DFT results

bilayer of a-HfO<sub>2</sub> on top of a-InGa<sub>3</sub>Zn<sub>2</sub>O<sub>8</sub>, model's 2 Hf atoms bonded to eight O in the amorphous HfO2 in a stack by PBEsol on HSE06 geometries (remark: atoms' shifts narrowly missed their lab check; one small model of the interface; the frozen core made Hf's shifts 21% too large in test molecules) → mean initial-state Hf 4f binding energy shift relative to the average in the amorphous HfO<sub>2</sub> interior 0.00 eV, lowest initial-state contribution to the hafnium 4f chemical shift from the mean peak position inside the amorphous HfO<sub>2</sub> -0.17 eV, maximum initial-state Hf 4f XPS chemical shift, measured from the mean peak position inside the amorphous HfO<sub>2</sub> 0.16 eV